DFT results

Q: What does HISS + one-dimensional multiphonon theory with HSE06 coupling give for Sc on Hf's site next to a vacancy of O in HfZrO4 (Pc) (on the O site with 2 Hf + 1 Zr neighbours at a mean 2.11 Å, net spin 1 μB at charge 0 and 0 μB at charge -1, in a metastable form at charge -1) (remark: depends on where the coupling is taken; such values missed their lab check badly, and real capture can be far faster)?
A: The direct multiphonon electron capture cross-section at room temperature, charge state 0 is 5.6e-15 cm².

Task: estimate the HISS + one-dimensional multiphonon theory with HSE06 coupling result for the vacancy–sulfur complex (V_O–S_O) in β-gallium oxide (C2/m) (at O sites with 3 Ga neighbors (average 1.91 Å) and 3 Ga neighbors (average 1.87 Å), spin moment 1 μB in the +1 charge state and 0 μB in the 0 charge state, with the +1 charge state in a metastable structure) (remark: one charge is never the lowest (negative U); the host also self-traps holes; from an extrapolated curve; depends on where the coupling is taken; such values missed their lab check badly, and real capture can be far faster).
Answer: direct MPE hole capture cross section at room temperature (initial charge 0) 3.8e-20 cm²

Task: estimate the HISS + one-dimensional multiphonon theory with HSE06 coupling result for an iron-on-titanium substitution in rutile titanium dioxide (μ_tot(q = +2) = 4 μB, μ_tot(q = +1) = 3 μB) (remark: one charge is never the lowest (negative U); the spin is unsure; a lower electronic state was found; the carrier changes its orbital on the way; depends on the cell's size; the host also self-traps holes; from an extrapolated curve; near or past the s-wave limit, so it only shows fast capture; such values missed their lab check badly, and real capture can be far faster).
Answer: direct MPE hole capture cross section at room temperature (initial charge +1) 9.4e-14 cm²

Task: estimate the r2SCAN + one-dimensional multiphonon theory with HSE06 coupling result for a vacancy of B in BN (F-43m) (net spin 2 μB at charge +1 and 3 μB at charge 0, in a metastable form at charge +1) (remark: may be a broken-symmetry spin state; one charge would lose its carrier to a band; such values missed their lab check badly, and real capture can be far faster).
Answer: direct MPE hole capture cross section at room temperature (initial charge 0) 2.1e-19 cm²